Calculated properties

CNH6F (R3m, rhombohedral), +1.5% biaxial strain in the (0001) plane
functional: PBEsol+D3(BJ)
calculated band gap: 6.29 eV

ordered Sr0.5Ca0.5Ag2 (Cm, monoclinic)
functional: r2SCAN
density of states within about 0.4 eV of the Fermi level: 0.367 states/eV per atom
highest zone-centre vibration of the computed cell: 160.9 cm⁻¹
energy of mixing from CaAg2 and SrAg2 in the Imma structure: 6.398 meV/atom

ordered Mg0.2Zn0.6Cd0.2Te (P1, triclinic)
functional: r2SCAN
mean electron effective mass: 0.13 electron masses

Au4Al (Cmmm)
functional: PET-OMat-S (machine-learned potential)
formation energy: -0.22 eV per atom